Simulation summary

r²SCAN run on Al6Re (Cmcm), missing aluminum atom, the 8g Al site finished: relaxation volume in a 224-site supercell = 0.1 Å3, shortest vacancy–Al distance = 2.63 Å
DD-r2SCAN run on wurtzite aluminium nitride (P6_3mc), magnesium on the aluminum site next to boron on the aluminum site, in its lowest form at each charge (remark: not checked against measurements) finished: Ω_rel at q = 0 = 0.5 Å3, formation energy sensitivity to equibiaxial tensile strain in the (001) plane for the defect with charge 0, ∂E_form/∂ε = -50 meV/%, strain sensitivity of the defect formation energy under [100] uniaxial tensile stress, signed minimum over orientations (q = 0) = -50 meV/%, strain derivative of the defect formation energy for uniaxial stress along [100] (tensile strain positive), charge state 0, maximum over defect orientations = 47 meV/%
r²SCAN run on W (Im-3m), Cu on W's site finished: relaxation volume in a 216-site supercell = -3.1 Å3, d_min(defect–W) = 2.75 Å, Bader charge of the Cu defect atom = -0.22 e
HSE06 run on β-gallia, selenium on the oxygen site, in its lowest form at each charge (remark: not checked against measurements) finished: Ω_rel at q = 0 = 15.3 Å3, formation energy sensitivity to equibiaxial tensile strain in the (001) plane for the defect with charge 0, ∂E_form/∂ε = -165 meV/%, formation energy change per unit tensile strain under [100] uniaxial stress, defect charge 0 = -19 meV/%
DD-r2SCAN run on bixbyite indium sesquioxide (Ia-3), nitrogen on the oxygen site next to aluminum on the indium site, in its lowest form at each charge (remark: not checked against measurements) finished: Ω_rel at q = 0 = -9.0 Å3
DD-r2SCAN run on diamond cubic elemental silicon (Fd-3m), chlorine interstitial next to a substitutional arsenic atom, in its lowest form at each charge (remark: the pair may not be bound) finished: relaxation volume in charge state +2 with the Fermi level at the valence band maximum = 23.4 Å3, relaxation volume (charge state +2, electron reservoir at the CBM) = 18.0 Å3, lower bound over defect orientations of the formation energy change per unit tensile biaxial strain in the (001) plane, charge +2, Fermi level at VBM = -184 meV/%, largest (most positive) strain derivative of the formation energy among defect orientations, (001) biaxial tension, charge state +2, Fermi level at the valence band maximum = -182 meV/%, lowest slope of formation energy vs. tensile strain among defect orientations, uniaxial stress along [110], charge +2, Fermi level at the valence band maximum = -166 meV/%, upper limit over orientations of the formation energy vs. tensile strain slope, uniaxial stress along [110], charge +2, Fermi energy at the valence band edge = -4 meV/%
r²SCAN run on 4H-carborundum, nickel interstitial, in its lowest form at each charge (remark: not checked against measurements) finished: Ω_rel at q = 0 = 8.5 Å3, formation energy sensitivity to equibiaxial tensile strain in the (001) plane for the defect with charge 0, ∂E_form/∂ε = -220 meV/%, formation energy change per unit tensile strain under [100] uniaxial stress, defect charge 0 = -88 meV/%
HSE06 run on C (Fd-3m), interstitial He, in the lowest form on its migration path (remark: the same calculation in r2SCAN missed its lab check) finished: Ω_rel at q = 0 = 4.1 Å3